crystal; symmetry; system; method; remark; result
zincblende indium phosphide; -; aluminum interstitial defect (Alᵢ), in the lowest-energy configuration along its migration path; DFT-PBEsol; "a rival form or path lies close; the same calculation in r2SCAN missed its lab check"; "Ω_rel for q = +1 with E_F at the valence-band maximum 22.8 Å3; V_rel (q = +1, E_F = CBM) 35.7 Å3"
wurtzite beryllium oxide; P6₃mc; helium interstitial defect (Heᵢ), in the lowest-energy configuration along its migration path; DFT-PBEsol; not checked against measurements; relaxation volume of the defect with charge 0 4.3 Å3
cobalt monosilicide (CoSi); P2₁3; one P atom captured by the Co monovacancy, P coordination: 6 Co + 4 Si, one Si atom shifted from Si site to Co site; DFT (r2SCAN); rough, from a coarse k-mesh; relaxation volume 5.3 Å3
ZrSiO4; I41/amd; Al on Si's site next to P on Si's site, in its lowest form at each charge; hybrid DFT (HSE06); not checked against measurements; "relaxation volume of the defect with charge 0 2.9 Å3; dE_f/dε for biaxial strain in the (001) plane, tension positive, q = 0 -29 meV/%; dE_f/dε (uniaxial stress ∥ [100], tensile ε > 0, q = 0) -14 meV/%"